Calculated properties

HSEsol, of the electrons alone, at long wavelengths gives tetragonal ZnAl$_2$GeN$_4$ (I-42m) a refractive index n of 2.158 and a birefringence magnitude of 0.001. r2SCANh, of the electrons alone, at long wavelengths predicts that orthorhombic CdInAsS (Pca2$_1$) has a refractive index n of 2.745 and a birefringence magnitude of 0.152. HSE06, on the structure from r2SCAN, of the electrons alone, at long wavelengths predicts that CuZnW2O8 (P-1) has a refractive index n of 2.176 and a birefringence magnitude of 0.199. HSE06, on the structure from r2SCAN+U, of the electrons alone, at long wavelengths predicts that tetragonal copper(II) gallate (CuGa$_2$O$_4$) (I4$_1$/amd) has a refractive index n of 2.040 and a birefringence magnitude of 0.031. HSE06, on the structure from r2SCAN+U, of the electrons alone, at long wavelengths gives RbNa2CrO4 (P21/m) a refractive index n of 1.645 and a birefringence magnitude of 0.032. HSE06, on the structure from r2SCAN+U, of the electrons alone, at long wavelengths predicts that wolframite-type manganese(II) molybdate has a refractive index n of 2.351 and a birefringence magnitude of 0.223. In experiments on MnMoO4 (C2/m), the refractive index is 2.11 (mean index, strongly birefringent). HSE06, on the structure from r2SCAN+U, of the electrons alone, at long wavelengths predicts that triclinic LaGd$_2$CuO$_6$ (P-1) has a refractive index n of 2.180 and a birefringence magnitude of 0.388. r2SCANh, of the electrons alone, at long wavelengths gives orthorhombic ZnAlAsS (Pmn2$_1$) a refractive index n of 2.546 and a birefringence magnitude of 0.045.